BiNbO4 in C2/c, monoclinic was studied in DD-r²SCANH with spin-orbit coupling, where its calculated electronic band gap equals 3.8 eV. Experimentally, BiNbO4 (phase not stated) has a band gap of 2.6 eV. AgBiBr4 in Imma, orthorhombic was studied in r²SCAN+rVV10, where its calculated electronic band gap equals 1.7 eV. HgZnF3 in P-31m, trigonal was studied in hybrid DFT (HSE06), where its calculated electronic band gap equals 3.4 eV. Within DFT (r2SCAN), CuTi2N3 in R-3m, rhombohedral is found to have a calculated electronic band gap of 1.0 eV. Within DFT (r2SCAN), CaMgMo2O8 in P-3m1 is found to have a calculated electronic band gap of 4.5 eV. Within hybrid DFT (HSE06), Cd4GeI4 in I-4, tetragonal is found to have a calculated electronic band gap of 1.9 eV. PbSnI4 in Pmc21, orthorhombic was studied in hybrid DFT (HSE06), where its calculated electronic band gap equals 2.6 eV. Within hybrid DFT (HSE06), La2(CN2)3 in R-3c is found to have a calculated electronic band gap of 5.0 eV.